First-principles data

Q: What does HSE06 give for the (100) surface of Ni4Cu3Al (I4/mmm) (5.4 Å film)?
A: The work function is 4.8 eV.

Task: estimate the r²SCAN+SOC result for V(Ag)^{×} (site 6 of 7) in Ag14GaSn (Amm2) (32-atom simulation cell).
Answer: density of states within about 0.4 eV of the Fermi level 0.275 states/eV per atom